DFT results

| formula | case | method | remark | ΔM_spin of the FM slab upon adsorption [μB per molecule] |
|---|---|---|---|---|
| bare Co(0001) | ordered monolayer of the carboxylic acid C7H6O2 (R-COOH → RCOO* + ½ H2, R = phenyl), 3.17 molecules per nm², 1 per cell | BEEF-vdW on rev-vdW-DF2 geometries | not checked against measurements; uncertain by about 0.2 μB | 0.0 |